Computed values

Pt4TeS3Se4 (No. 8) by r2SCAN+D3(BJ) -> mean atomic volume 20.8 Å³ per atom
Ca2SrTe2Se (No. 12) by DFT-r2SCAN -> enthalpy of formation -2.06 eV atom⁻¹